Computed values

Compound	Symmetry	Case	Method	Result
CdHg2S3 (010) surface	No. 9	slab thickness = 12.4 Å	HSE06	electron affinity 4.64 eV
Li2AlGaSe4	No. 7	-	MS1	mean electron effective mass 0.35 m_e